Simulation summary

We ran spin-polarized r²SCAN+rVV10 on geometries relaxed without spin on a shorted capacitor of tetragonal (P4mm) PbTiO3 (001) between MoO2-ended SrMoO3(001) electrodes (17 cation planes thick, ending in PbO, cubic perovskite SrMoO3 strained to fit the film, abrupt single-domain model) (remark: the same calculation in HSE06 missed its lab check; sensitive to the k-mesh; carriers spilled into the film in r2SCAN+rVV10, so barriers and fields reflect a pinned band edge, not the interface) and found that its E$_C$ − E$_F$ at the interface that the polarisation points away from is 0.35 eV, its electron barrier height for polarization directed toward the interface is -0.60 eV, its hole Schottky barrier height with polarization pointing away from the interface is 1.64 eV and its hole injection barrier at the electrode to which the polarization points is 2.59 eV.
We ran transition-state theory on HSE06-D3(BJ)//r²SCAN+rVV10 on the reaction N-H* + CoCp2 → N-Co(C5H5)* + CpH (CoCp2 = bis(cyclopentadienyl)cobalt) on non-crystalline Si$_3$N$_4$ with 4.3 surface NH$_2$ and 4.3 surface NH per square nanometer (in-plane cell area 1.16 nm², pressure of the gas 10 Pa) (remark: r2SCAN+rVV10 missed its lab check on sticking probabilities; a lower path may exist; a spin crossing wasn't calculated; its edge-sharing tetrahedra may be unusually reactive; its electronic state is in doubt; one patch of a glass that a learned potential made; the slab has a lower form) and found that its log₁₀ of the net reaction rate per surface site (s⁻¹) at 150 °C, side reactions ignored is -9.4, its log₁₀ of the net reaction rate per surface site (s⁻¹) at 250 °C, side reactions ignored is -7.9, its log₁₀ of the net reaction rate per surface site (s⁻¹) at 350 °C, side reactions ignored is -6.9 and its log₁₀ of the net reaction rate per surface site (s⁻¹) at 450 °C, side reactions ignored is -6.1.